Simulation summary

1. 4H-silicon carbide, beryllium-on-carbon substitution, 4H polytype, charge -1, C1 but nearly C3v symmetry, local vibrational mode: the only one, in a phonon gap: DFT-r2SCAN (remark: its lab check passed, but had no case like this) harmonic wavenumber 673 cm-1
2. Q³ α-cristobalite SiO2(101) surface (4.9 SiOH nm⁻²), band of the O-H stretch of hydrogen-bonded OH bonded to Si (one mode per cell) at the reacting site after the step Hf-O-H* + Ti(OMe)4 → Hf-O-Ti(OMe)3* + MeOH (earlier: HfCl4 binds at O-H and loses Cl as HCl, then H2O replaces the grafted group's Cl with OH, releasing HCl (three times)), cell covering 1.6 square nanometres: DFT-PBEsol (remark: such values missed their lab check in r2SCAN+rVV10; the product may have lower forms) harmonic wavenumber 2863 cm-1
3. 2H-MoS2 [P63/mmc], C on S's site next to Se on S's site, 2H polytype, at the measured lattice, charge 0, C3v symmetry, local vibrational mode: the 3rd highest of 3, mostly of atoms other than the defect's C, 2-fold degenerate, in a phonon gap: RPBE (remark: its lab check passed, but had no case like this) harmonic wavenumber 243 cm-1
4. periclase (magnesia), scandium-on-magnesium substitution paired with interstitial hydrogen, charge 0, C3v symmetry, local vibrational mode: the highest of 2: PBEsol at r2SCAN's lattice harmonic wavenumber 1902 cm-1
5. α-Al2O3 [R-3c], Ga on Al's site next to N on O's site, charge +3, C1 symmetry, local vibrational mode: the only one: PBEsol at r2SCAN's lattice (remark: its lab check passed, but had no case like this; may lie within the host's longitudinal optical band) harmonic wavenumber 887 cm-1
6. cubic gallium(III) arsenide, boron-on-gallium substitution paired with a tin-on-gallium substitution, charge +1, Cs symmetry, local vibrational mode: the 3rd highest of 3: RPBE at r2SCAN's lattice ω_harm (64-site cell, 1 k-point) 489 cm-1
7. hexagonal La2O3 [P-3m1], Y on La's site next to interstitial H, charge +1, C1 symmetry, local vibrational mode: the highest of 3, mainly a stretch of O-H: PBEsol at r2SCAN's lattice (remark: rough, as the stretch pulls hard on its neighbours) harmonic wavenumber 3129 cm-1
8. HfO2 [Pca21], N on O's site next to Si on Hf's site, charge +3, at a 3-fold site of O, C1 symmetry, local vibrational mode: the highest of 2: PBEsol at r2SCAN's lattice (remark: its lab check passed, but had no case like this) harmonic wavenumber 947 cm-1
9. (2×2)-O/Ir(111), 0.25 ML in fcc hollow sites, band of the skeletal bend at CH bonded to two C and Ir (the 2nd highest in wavenumber of 4 such; one mode per cell) at the reacting site after the step RuCp2 → Ru(C5H5)* + C5H5*, cell covering 1.0 square nanometres: rev-vdW-DF2 (remark: such values missed their lab check in r2SCAN+rVV10; the product may have lower forms) harmonic wavenumber 623 cm-1
10. bare Mo(110), band of the C-H stretch of CH bonded to two C and two Mo (mixed with the antisymmetric C-H stretch of CH3 bonded to C; one mode per cell) at the reacting site after the step Pt(MeCp)Me3 → Pt(MeCp)Me2* + Me*, 1.1 nm² cell: DFT-PBEsol (remark: such values missed their lab check in r2SCAN+rVV10; other bonds also changed, which the equation doesn't show; the product may have lower forms) harmonic wavenumber 3010 cm-1
11. B3 aluminum arsenide, oxygen-on-arsenic substitution paired with an aluminum-site vacancy, charge 0, C3v symmetry, local vibrational mode: the highest of 5, 2-fold degenerate: DFT-r2SCAN (remark: the ground state's spin is unsure) harmonic wavenumber 474 cm-1, ω_harm (64-site cell, 1 k-point) 480 cm-1, ω_harm (¹⁶O→¹⁸O at defect O) 454 cm-1
12. cubic Y2O3 [Ia-3], F on O's site next to Si on Y's site, charge 0, C1 symmetry, local vibrational mode: the highest of 3: PBEsol at r2SCAN's lattice (remark: its lab check passed, but had no case like this) harmonic wavenumber 723 cm-1
13. zinc-blende InP [F-43m], Be on In's site, charge -1, Td symmetry, local vibrational mode: the 2nd highest of 2, 3-fold degenerate, in a phonon gap: HSE06 at r2SCAN's lattice (remark: its lab check passed, but had no case like this) ω_harm (64-site cell, 1 k-point) 246 cm-1
14. zincblende ZnS(110) surface with one H2S adsorbed per surface Zn atom and 1/3 of the molecules dissociated to SH + H, band of the scissor of SH2 bonded to Zn (3 modes per cell) at the reacting site before the step S-H* + MoO2Cl2 → S-MoO2Cl* + HCl, cell covering 1.2 square nanometres: DFT-PBEsol ω_harm (intensity-weighted mean) 1087 cm-1
15. AlN(10-10) surface with each top-layer Al capped by one OH and each top-layer N by one H, band of the O-H stretch of OH bonded to Al (one mode per cell) at the reacting site after the step O-H* + MoO2Cl2 → O-MoO2Cl* + HCl, cell covering 0.9 square nanometres: rev-vdW-DF2 (remark: the product may have lower forms) harmonic wavenumber 3699 cm-1
16. Ru(0001) covered by a quarter monolayer of hcp-hollow O in a (2×2) structure, band of the rock of CH3 bonded to C (mixed with the twist of CH2 bonded to C and two Ru; the 4th highest in wavenumber of 4 such; one mode per cell) at the reacting site after the step ZnEt2 → ZnEt* + Et*, cell covering 1.0 square nanometres: r2SCAN+rVV10 (remark: such values missed their lab check in r2SCAN+rVV10; the product may have lower forms) harmonic wavenumber 874 cm-1, harmonic frequency with H replaced by D 632 cm-1